RPBE at r²SCAN's lattice predicts that a H interstitial defect in zinc-blende GaP (F-43m) (trigonal C_3v center, charge q = +1) has a H-P bond distance at the defect in the 64-site cell with one k-point of 1.424 angstrom.